DFT results

hexagonal GaN, nickel at an interstitial site, charge +2, spin 1, about C3v symmetry, nucleus: Ga with 4 N at 1.93 to 2.01 Å, 4.07 Å from the atom with the most spin, mean of 3 alike by HSE (remark: the isotropic part lacks core polarization) → isotropic hyperfine parameter a(⁶⁹Ga) 30.4 MHz, dipolar hyperfine coupling T(⁶⁹Ga) (A∥ = A_iso + 2T) 4.02 MHz
In-Ga-Zn oxide (amorphous, 3:1:2 metal atomic ratio), Zn atom (bonded to 4 O; 2.56 Å from the defect) at interstitial H (charge -1; as H on metal; nearest metals Zn at 1.8 Å, In at 1.8 Å, Ga at 2.3 Å, Zn at 2.6 Å and In at 3.5 Å) by r²SCAN (remark: not checked against measurements; a learned potential made the glass; usually not the lowest form at this charge; without the cell's charged background, about 0.2 eV higher per unit of positive charge; with the core hole its sign may differ) → ΔEB(Zn 1s, initial state) with respect to the pristine-film Zn average 0.38 eV, Zn 1s BE shift (initial state only, same atom, defective minus pristine) 0.08 eV
periodic bulk crystal of NiCl2 (space group R-3m), etch reaction NiCl2(s) + 2 N2H4(g) → NiCl2(N2H4)2(g) by r2SCAN+rVV10 (remark: another spin state is close in energy) → overall reaction energy per atom removed -0.29 eV
V,N-codoped polar orthorhombic HfO2 (Pca2₁) with V on 3.12% of cation sites and N on 1.56% of anion sites, stress-free, one quasi-random Hf31VO63N cell, single domain, axis 1 the long one and 3 along the polarization as counted from fluorite by HSE (remark: not checked against measurements) → stiffness coefficient C44 95 GPa, stiffness coefficient C55 82 GPa, stiffness coefficient C66 128 GPa
pre-reaction adduct for gas-phase formation of Hf(NH2)I3 and SiI(OSiH3)3 from HfI4 and Si(NH2)(OSiH3)3, singlet; second reactant: a molecular model of an amino group on oxide; surface modeled: silicon oxynitride by ωB97X-D3(BJ) → interatomic distance R(Hf-I) for the bond cleaved during the reaction 2.76 Å, Mayer bond order of the reaction's scissile Hf–I bond 1.05, interatomic distance R(Si-N) for the bond cleaved during the reaction 1.75 Å, Mayer bond order of the reaction's scissile Si–N bond 1.09, Hf-N internuclear distance for the bond formed in going from reactants to products 2.38 Å, Hf–N Mayer BO (bond made in the reaction) 0.48
monolayer h-BN, reaction MoCl5 → MoCl4* + Cl* (dissociative adsorption), 1.35 nm² cell by RPBE//r2SCAN+rVV10 (remark: not checked against measurements) → adsorption energy prior to reaction (negative values indicate binding) 0.41 eV
Br atom transfer from adsorbed SiBr2Cl2 to the Si-terminated Mo5Si3(110) surface, leaving SiBrCl2* by harmonic transition-state theory on RPBE//rev-vdW-DF2 (remark: DFT didn't follow the whole path; the reactant is unbound in this method, so this means little) → log10(k1/s⁻¹), forward step, T = 200 °C 5.5, log10(k1/s⁻¹), forward step, T = 300 °C 6.7, log10(k1/s⁻¹), forward step, T = 400 °C 7.6
(101) face of alpha-cristobalite SiO2 carrying 4.9 hydroxyls per square nanometre as single silanols, surface O atom (bonded to H and Si, and to Si of the adsorbate; donating an H bond to O; level with the adsorbate-free surface's top heavy atom) beside intact adsorbed SiCl2, coverage 0.61 per nm² by r2SCAN+rVV10 (remark: at best metastable, as a reacted form is lower) → d_O-H 0.98 Å, d_O-Si 1.69 Å, length of the O-Si bond to the adsorbed species 1.99 Å, H···O distance as donor D in D–H···O 2.07 Å